[r²SCAN+rVV10] K5NaI6 [C2/m]: average net Bader charge per K atom = 0.82 e, average net Bader charge per Na atom = 0.88 e, average net Bader charge per I atom = -0.83 e
[r²SCAN+rVV10] triclinic C20H20Cl14Hg3N4 [#2]: average net Bader charge per N atom = -1.37 e, average net Bader charge per H atom = 0.23 e, average net Bader charge per Hg atom = 0.87 e, average net Bader charge per C atom = 0.24 e, average net Bader charge per Cl atom = -0.47 e
[r²SCAN] Cr2Pt9Zn [P4/mmm]: average net Bader charge per Cr atom = 1.19 e, average net Bader charge per Pt atom = -0.35 e, average net Bader charge per Zn atom = 0.79 e
[r²SCAN+rVV10] monoclinic AsTe [#5]: average net Bader charge per As atom = 0.06 e, average net Bader charge per Te atom = -0.06 e
[r²SCAN] tetragonal Sn3Rh4Sr2Sb [#115]: average net Bader charge per Sr atom = 1.42 e, average net Bader charge per Rh atom = -0.91 e, average net Bader charge per Sn atom = 0.26 e, average net Bader charge per Sb atom = 0.03 e
[r²SCAN] orthorhombic MnSmB4 [#55]: average net Bader charge per Sm atom = 1.61 e, average net Bader charge per Mn atom = 0.73 e, average net Bader charge per B atom = -0.58 e
[r²SCAN] monoclinic Zn2FeHf8 [#12]: average net Bader charge per Hf atom = 0.53 e, average net Bader charge per Fe atom = -1.56 e, average net Bader charge per Zn atom = -1.34 e
[r²SCAN] tetragonal Cu2MgLa3 [#123]: average net Bader charge per La atom = 1.02 e, average net Bader charge per Mg atom = -0.44 e, average net Bader charge per Cu atom = -1.31 e
[r²SCAN] monoclinic Y6As2PSe3 [#12]: average net Bader charge per Y atom = 1.78 e, average net Bader charge per As atom = -1.97 e, average net Bader charge per P atom = -2.11 e, average net Bader charge per Se atom = -1.53 e
[r²SCAN] tetragonal Ga2CuNiLa [#129]: average net Bader charge per La atom = 1.54 e, average net Bader charge per Ni atom = -0.53 e, average net Bader charge per Cu atom = -0.62 e, average net Bader charge per Ga atom = -0.19 e
[r²SCAN] Mg2Pd9As [P4/mmm]: average net Bader charge per Mg atom = 1.62 e, average net Bader charge per Pd atom = -0.38 e, average net Bader charge per As atom = 0.20 e
[r²SCAN+U+rVV10] trigonal MnSrTlBr6 [#147]: average net Bader charge per Tl atom = 0.93 e, average net Bader charge per Sr atom = 1.59 e, average net Bader charge per Mn atom = 1.35 e, average net Bader charge per Br atom = -0.65 e
[r²SCAN] orthorhombic Sn4Rh3Sr2 [#69]: average net Bader charge per Sr atom = 1.36 e, average net Bader charge per Rh atom = -0.84 e, average net Bader charge per Sn atom = -0.05 e
[r²SCAN+rVV10] hexagonal YbIF [#189]: average net Bader charge per Yb atom = 1.59 e, average net Bader charge per I atom = -0.76 e, average net Bader charge per F atom = -0.84 e
[r²SCAN+rVV10] monoclinic Hf3Te4 [#12]: average net Bader charge per Hf atom = 1.45 e, average net Bader charge per Te atom = -1.09 e
[r²SCAN+rVV10] rhombohedral SrTlSeI [#160]: average net Bader charge per Tl atom = 0.54 e, average net Bader charge per Sr atom = 1.50 e, average net Bader charge per Se atom = -1.27 e, average net Bader charge per I atom = -0.77 e